Calculated properties

InGaZnO₄ in the amorphous phase, O atom (bonded to 1 In, 1 Ga and 1 Zn; to 2 In and 1 Ga without the defect; 3.29 Å from the defect) at an O vacancy (charge +2; the missing O was bonded to 3 In and 1 Zn; nearest metals Zn at 1.7 Å, In at 2.2 Å, In at 2.3 Å, Ga at 3.1 Å and Ga at 3.3 Å) / LAK on r²SCAN geometries (remark: such values missed their lab check; a learned potential made the glass; includes a lasting rearrangement of the glass) / ¹⁷O quadrupole coupling constant (C_Q): 4.47 MHz